Calculated properties

r2SCAN run on D022 Ni3Nb, +1% strain applied along the [001] axis finished: wavenumber of the lowest-lying optical phonon at the Brillouin zone centre (negative if imaginary) = 175.7 1/cm